First-principles data

compound & system & functional & remark & mean reaction energy per molecule [eV] \\
\hline
clean (100)-oriented TiN surface & full inhibitor layer of benzaldehyde (bound by benzaldehyde → benzaldehyde*), grafting density 2.2 molecules/nm², 1.78 nm² simulation cell & rev-vdW-DF2//r2SCAN+rVV10 & r2SCAN+rVV10 missed its lab check on layers' densities and losses; some of the full layer's molecules are radicals & -1.71 \\
0.50 ML O/W(110) in the (2×1) phase (3-fold hollow sites) & full inhibitor layer of aniline (bound by aniline → C6H6N* + ½ H2), grafting density 3.5 molecules/nm², 1.70 nm² simulation cell & RPBE//r2SCAN+rVV10 & r2SCAN+rVV10 missed its lab check on layers' densities and losses & 0.24 \\
clean (0001) surface of ruthenium & full inhibitor layer of octylphosphonic acid (bound by OctPO3H2 → PC8H18O3* + ½ H2), grafting density 5.7 molecules/nm², 1.57 nm² simulation cell & optB88-vdW//r2SCAN+rVV10 & r2SCAN+rVV10 missed its lab check on layers' densities and losses & -2.63 \\